r2SCAN meta-GGA gives a neutral vacant Sn site (Va_Sn) in Ra2Sn (space group Fm-3m) (24-atom simulation cell) a theoretical maximum gap around the Fermi energy of 0.332 eV and a theoretical energy gap between occupied and unoccupied states of 0.000 eV.

PBEsol+SOC predicts that Ni has a N(E) within ~0.4 eV of E_F of 1.522 states/eV per atom, a largest local spin magnetic moment μ_spin of 0.613 μ_B and a maximum absolute m_orb over all atomic sites of 0.044 μ_B. When Ni (Fm-3m) is measured, the ordered moment is 0.6 μB (fcc, for Ni, 0 K, neutron diffraction).

PET-OMat-S (machine-learned potential) gives Ni-site Pd (Pd_Ni) (next to 1 Pt and 7 Si) in PtNi3Si5 (space group P3m1) (1 in every 12 substituted) an energy of substitution of 0.3 eV.

DFT-LDA gives the (010) surface of SrPdNiGa5 (space group Imm2) (17.8 Å film) an E_vac − E_F of 3.9 eV.

DFT (PBEsol) gives Sc5Ag4Sn (space group P4/mmm) a theoretical bandgap energy of 0.0 eV.

r2SCAN meta-GGA predicts that the PaCl4(0 0 1) surface (space group I4_1/amd) (film thickness 7.5 Å) has a magnetic moment per atom of 0.2 Bohr magnetons per atom.

MS0 predicts that a neutral vacant Te site (Va_Te) in La3Bi2Te (space group P-3m1) (24-atom simulation cell) has a N(E) within ~0.4 eV of E_F of 0.466 states/eV per atom.

DFT-LDA predicts that the PdAuAg4(0 1 0) surface (space group C2/m) (film thickness 4.1 Å) (remark: doubtful) has a N(E) within ~0.2 eV of E_F of 0.292 states/eV per atom.

r2SCAN meta-GGA predicts that a neutral Cu-on-Ge antisite (site 1 of 3) in La2Cu3GaGe4 (space group P-4m2) (30-atom cell, from the pure elements) has a formation energy E_f of 0.6 eV.

HSE06 hybrid DFT predicts that Ga4NP3 (space group P3m1) (remark: doubtful: the k-mesh, or the interpolation on it, may be too coarse) has a theoretical energy gap between occupied and unoccupied states of 0.151 eV.

DFT (PBEsol) gives Al substituting for Pt in PtMn (space group P4/mmm) (1 in 16) (remark: doubtful: the run may have ended in a false, metastable or unconverged electronic or spin state) a N(E) within ~0.4 eV of E_F of 0.549 states/eV per atom and a largest local spin magnetic moment μ_spin of 3.471 μ_B.

MACE-MPA-0 (machine-learned potential) predicts that the SrTeO4(0 1 0) surface (space group P2/c) (film thickness 12.1 Å) has a surface energy per unit area of 0.5 J/m2.

PET-OMAD-S+D3(BJ) (machine-learned potential) predicts that In5NP3As (space group Cm) has a volume per atom of 23 Å3/atom.

HSE06 hybrid DFT gives the Cs2KRhCl6(1 1 0) surface (space group Fm-3m) (film thickness 11.2 Å) an average nearest-neighbor distance of 2.661 Å, a height difference between the highest and lowest nuclei in the film of 10.73 Å and a minimum atomic pair distance r_min of 2.318 Å.

vdW-DF2 gives MnNi3 (space group I4/mmm) (remark: not the ground state; doubtful: it includes the strain energy of another functional's geometry) a formation energy per atom of 0.0 eV/atom.

r²SCAN+D3(BJ) predicts that Ta-site Sc (Sc_Ta) (next to 3 S and 3 Se) in Hf2Ta2SSe7 (space group P3m1) (1 in every 6 substituted) has an energy of substitution of -2.7 eV.

r2SCAN meta-GGA predicts that a neutral vacant Pt site (Va_Pt) (next to 9 Pt and 3 W) in WPt5 (space group R32) (W-rich limit, 24-atom supercell) has a formation energy E_f of 1.1 eV.

HSE06 hybrid DFT predicts that the (010) surface of In3NAsSb (space group Cm) (4.1 Å film) has an ionisation energy of 5.6 eV.

r2SCAN meta-GGA predicts that S-site Sb (Sb_S) in Na2CoS2 (space group Ibam) (1 in every 12 substituted) (remark: doubtful) has an energy of substitution of 2.8 eV.

PET-OMAD-S (machine-learned potential) gives In2Al2PAs3 (space group P3m1) a volume per atom of 25 Å3/atom.

r2SCAN meta-GGA gives the SrS3(0 1 0) surface (space group Aea2) (film thickness 16.1 Å) a conduction band minimum below the vacuum level of 3.6 eV.

HSE06 hybrid DFT predicts that CoRuPt2Ni6Al6 (space group Imm2) has a volume per atom of 12 Å3/atom.

HSE06 hybrid DFT predicts that Ag substituting for Hg in CdHg2Te3 (space group I-4m2) (1 in 10) has a theoretical maximum gap around the Fermi energy of 0.492 eV and a theoretical energy gap between occupied and unoccupied states of 0.000 eV.

vdW-DF3-opt2 predicts that Sb substituting for Sn (next to 3 In, 4 Ni and 2 Rh) in RhNi5In3Sn3 (space group Pmm2) (1 in 6) (remark: doubtful: it includes the strain energy of another functional's geometry) has an energy of substitution of 0.3 eV.